Computed values

Task: estimate the DFT (r2SCAN) result for AuPt3Ba4 [Pmm2].
Answer: energy of formation -0.84 eV per atom

Q: What does r2SCAN+rVV10 give for Bi2CaSb [P4/mmm]?
A: The energy of formation is -0.42 eV per atom.

Q: What does r2SCAN+rVV10 give for UAc2Rb3S6 [C2/m]?
A: The energy of formation is -2.03 eV per atom.

Q: What does DFT (r2SCAN) give for CuPt3B [C2/m]?
A: The energy of formation is -0.24 eV per atom.

Q: What does r2SCAN+rVV10 give for Rb2HCl [R-3m]?
A: The energy of formation is -1.27 eV per atom.

Task: estimate the r2SCAN+rVV10 result for CeLaN2I [P21/m].
Answer: energy of formation -1.80 eV per atom

Q: What does DFT (r2SCAN) give for In3V2Sc4N3 [C2/c]?
A: The energy of formation is -1.15 eV per atom.

Q: What does DFT (r2SCAN) give for ZrHf2Sc [Imm2]?
A: The energy of formation is 0.00 eV per atom.

Task: estimate the DFT (r2SCAN) result for MnCeLi2S4 [Imma].
Answer: energy of formation -1.59 eV per atom

Q: What does r2SCAN+rVV10 give for AgErBaSe3 [Cmcm]?
A: The energy of formation is -1.81 eV per atom.

Task: estimate the DFT (r2SCAN) result for Ag7PbF12 [Cm].
Answer: energy of formation -1.42 eV per atom

Q: What does r2SCAN+rVV10 give for RhAgK2Br6 [P-3m1]?
A: The energy of formation is -1.07 eV per atom.